First-principles data

Formula; Method; Remark; Result
breakdown of Ir(CO)₃ already adsorbed on iridium (100) into Ir(CO)₂* and CO*; harmonic transition-state theory on RPBE//rev-vdW-DF2; -; "log10 kf(200 °C) in s⁻¹ 13.0; log10 kf(300 °C) in s⁻¹ 13.1; log10 kf(400 °C) in s⁻¹ 13.1; log10 of the backward rate constant in site⁻¹ s⁻¹ at 300 °C and unit coverages 7.9"
reaction Ti(CH3)2Cp2(g) + 1/3 Si3H8(g) → TiSi(s) + 16/7 CpH(g) + 4/3 H2(g) + 4/7 CH4(g); r2SCAN+rVV10//rev-vdW-DF2; this method missed its lab check, putting depositions too far uphill; "electronic energy of reaction 0.82 eV; reaction free energy at 200 °C with each gas at 1 bar -1.07 eV; reaction free energy at 300 °C with each gas at 1 bar -1.43 eV; reaction free energy at 400 °C with each gas at 1 bar -1.79 eV"